Within DFT (PBEsol), UPdGa (P-62m, no. 189) is found to have a volume of 18.5 Å³/atom.

Within revTPSS, RuAl2 (I4/mmm, no. 139) (+1% uniaxial strain along [001]) is found to have an energy relative to the unstrained cell of 0.904 meV/atom and a uniaxial stress, positive in tension of 2.142 GPa.

Within GLLB-SC, BeP2 (P2_1/c, no. 14) (+1% biaxial strain in the (010) plane) is found to have a computed band gap of 1.77 eV.

FeAlGe (I4mm) was studied in hybrid DFT (HSE06), where its computed band gap equals 0.00 eV.